We ran r2SCAN+D3 on Ca(OH)Cl·H2O (No. 8) and found that its mass density is 2.10 g/cc and its energy relative to competing phases is 23 meV per atom.
When LiBO2 (No. 166) is calculated with DFT-r2SCAN, the mass density is 3.39 g/cc, the energy relative to competing phases is 768 meV per atom and the cohesive energy is 5.16 eV per atom. Experimentally, LiBO2 (phase not stated) has a density of 2.18 g/cm³ (298 K, monoclinic).
When K3NCl6 (No. 143) is calculated with DFT-r2SCAN, the mass density is 1.49 g/cc, the energy relative to competing phases is 68 meV per atom and the cohesive energy is 2.84 eV per atom.
When YIrGa (No. 189) (non-spin-polarized) is calculated with DFT-r2SCAN, the mass density is 10.21 g/cc, the cohesive energy is 5.60 eV per atom and the N(EF) is 0.61 per eV per atom.
We ran DFT-r2SCAN on NdPd6Pb (No. 123) and found that its mass density is 11.74 g/cc, its energy relative to competing phases is 9 meV per atom and its N(EF) is 0.26 per eV per atom.
We ran DFT-PBE on Zr2FeCoSb2 (No. 122) and found that its mass density is 7.80 g/cc, its energy relative to competing phases is -85 meV per atom, its cohesive energy is 5.22 eV per atom and its N(EF) is 0.47 per eV per atom.
We ran DFT-r2SCAN on BaMg3TiN4 (No. 8) and found that its mass density is 4.16 g/cc, its energy relative to competing phases is -11 meV per atom and its cohesive energy is 4.65 eV per atom.
We ran DFT-r2SCAN on Ag2O3 (No. 43) and found that its mass density is 7.00 g/cc, its energy relative to competing phases is 86 meV per atom and its cohesive energy is 2.90 eV per atom. In experiments on it, the density is 7.084 g/cm³.
When LaCo4Tl4 (No. 87) is calculated with DFT-PBEsol, the mass density is 11.48 g/cc and the N(EF) is 1.33 per eV per atom.
We ran DFT-r2SCAN on Ni2PdBe2 (No. 139) and found that its mass density is 8.02 g/cc, its energy relative to competing phases is 57 meV per atom, its cohesive energy is 4.57 eV per atom and its N(EF) is 0.46 per eV per atom.
When Rb2AgBi (Cmcm) is calculated with DFT-r2SCAN, the mass density is 5.09 g/cc and the cohesive energy is 2.07 eV per atom.
When Na2Li2Ag2S3 (No. 63) is calculated with DFT-PBE, the mass density is 3.29 g/cc, the energy relative to competing phases is 7 meV per atom and the cohesive energy is 3.04 eV per atom.
When HgIn2SeS3 (P21/m) is calculated with r2SCAN+rVV10, the mass density is 5.61 g/cc, the energy relative to competing phases is 44 meV per atom and the cohesive energy is 3.16 eV per atom.
We ran DFT-r2SCAN on SrBe2F6 (No. 42) and found that its mass density is 3.49 g/cc, its energy relative to competing phases is 85 meV per atom and its cohesive energy is 5.33 eV per atom.
We ran r2SCAN+U on K3TiCl2F4 (No. 53) and found that its mass density is 2.58 g/cc.
We ran DFT-r2SCAN on ZrMoF6 (No. 225) and found that its mass density is 3.53 g/cc, its energy relative to competing phases is 289 meV per atom, its cohesive energy is 5.18 eV per atom and its N(EF) is 0.32 per eV per atom.
We ran DFT-PBE on MnAg4 (P-3m1) and found that its mass density is 9.37 g/cc, its energy relative to competing phases is 132 meV per atom, its cohesive energy is 2.67 eV per atom and its N(EF) is 0.39 per eV per atom.
When NbOCl2 (C2) is calculated with vdW-DF2, the mass density is 3.43 g/cc.
When RbFeSBr2 (Immm) is calculated with r2SCAN+rVV10, the mass density is 3.59 g/cc, the energy relative to competing phases is 49 meV per atom and the cohesive energy is 3.50 eV per atom.
When Rb2CuTaSe4 (No. 5) is calculated with r2SCAN+rVV10, the mass density is 5.03 g/cc, the energy relative to competing phases is -7 meV per atom and the cohesive energy is 4.23 eV per atom.
We ran r2SCAN+rVV10 on NaCdAs (P63/mmc) and found that its mass density is 4.97 g/cc, its energy relative to competing phases is 76 meV per atom and its cohesive energy is 2.26 eV per atom.
We ran r2SCAN+D4 on PtICl (Pc) and found that its mass density is 7.20 g/cc.
When LiEu2MgH6 (No. 123) is calculated with DFT-r2SCAN, the mass density is 5.05 g/cc, the energy relative to competing phases is 91 meV per atom, the cohesive energy is 2.63 eV per atom and the N(EF) is 0.15 per eV per atom.
When BiPdO2Br (I4mm) is calculated with r2SCAN+rVV10, the mass density is 7.99 g/cc, the energy relative to competing phases is 184 meV per atom and the cohesive energy is 3.65 eV per atom.
We ran r2SCAN+U on Mg2FeMoO6 (No. 1) and found that its mass density is 4.62 g/cc.
When TaNb2Br7 (No. 139) (non-spin-polarized) is calculated with r2SCAN+D4, the mass density is 5.32 g/cc.
When SnBr4 (P21/c) is calculated with r2SCAN+rVV10, the mass density is 4.11 g/cc, the energy relative to competing phases is -157 meV per atom and the cohesive energy is 2.62 eV per atom. In the lab, SnBr4 (P21/c) shows a density of 3.7 g/cm³ (298 K) and a cohesive energy of 2.28 eV per atom (heats of formation).
We ran DFT-r2SCAN on Cs2Sr(O2)2 (No. 70) and found that its mass density is 4.34 g/cc and its cohesive energy is 3.64 eV per atom.
When LiTi2Se3 (No. 166) is calculated with DFT-r2SCAN, the mass density is 4.96 g/cc, the energy relative to competing phases is 58 meV per atom, the cohesive energy is 4.40 eV per atom and the N(EF) is 0.60 per eV per atom.
When PbSnF4 (No. 4) is calculated with DFT-r2SCAN, the mass density is 6.55 g/cc and the cohesive energy is 4.06 eV per atom. As measured, PbSnF4 (tetragonal, P4/nmm) has a density of 6.57 g/cm³ (X-ray density).
When LaTaN3 (No. 47) is calculated with DFT-r2SCAN, the mass density is 8.85 g/cc, the energy relative to competing phases is 223 meV per atom, the cohesive energy is 6.46 eV per atom and the N(EF) is 0.11 per eV per atom.
When NaMg2GaS4 (No. 82) is calculated with DFT-r2SCAN, the mass density is 2.44 g/cc, the energy relative to competing phases is 66 meV per atom and the cohesive energy is 3.73 eV per atom.